According to MACE-MPA-0 (machine-learned potential), neutral Ti on the Mo site (next to 7 Nb and 1 Ti) in TiNb5Mo6 (Immm, No. 71) (pure-element reservoirs, 24-atom supercell) has an E_f of 0.25 eV.

According to HSE06, the (110) face of Au3Cu2 (I4/mmm, No. 139) (6.0 Å thick) has a density of electronic states g(E) within roughly 0.2 eV on either side of the Fermi level of 0.248 states/eV per atom.

At the rVV10 level, Cr replacing Mo (site 2 of 3) in TiMo3S2Se6 (P3m1, No. 156) (1 out of 12) shows a density of electronic states g(E) within roughly 0.4 eV on either side of the Fermi level of 0.177 states/eV per atom.

At the r2SCAN level, neutral P on the Pd site in SrPd2GeP (I4mm, No. 107) (pure-element reservoirs, 25-atom supercell) shows an E_f of 1.73 eV.

According to PBEsol, a neutral Ca vacancy (7-fold site) in Ca5InSi2 (Fmmm, No. 69) (pure-element reservoirs, 32-atom supercell) has an E_f of 2.37 eV.

According to PBEsol, Cu replacing Sn in Sr2SnO4 (P4_2/ncm, No. 138) (1 out of 4) (remark: doubtful: the moment doesn't fit the electron count, so bands are partly filled on this k-mesh) has a total spin moment ms of the cell of 0.778 μ_B and a max. atomic spin moment ms of 0.312 μ_B.

According to MS0, a neutral Na vacancy (site 1 of 2) in Na2CdMnCl6 (R3, No. 146) (30-site supercell) has a total spin moment ms of the cell of 14 μ_B and a max. atomic spin moment ms of 4.531 μ_B.

According to r2SCAN, the (11-20) face of Al5P3AsSb (R3m, No. 160) (4.0 Å thick) has a calculated energy gap of 2.27 eV.

At the r2SCAN+rVV10 level, LaYTe2O2 (Aea2, No. 41) (remark: doubtful: it includes the strain energy of another functional's geometry) shows a formation energy from the elements of -2.59 eV atom⁻¹.

According to r2SCAN, the (110) face of TaMn (Pm-3m, No. 221) (6.4 Å thick) has a net magnetic moment μ of 0.63 μ_B/atom.

At the HSEsol level, a (100)-cut slab of YTe2 (thickness ≈ 11 Å) shows a calculated energy gap of 0.00 eV.

At the HISS level, HfZr2TiS8 (Pm, No. 6) shows a calculated energy gap of 1.85 eV.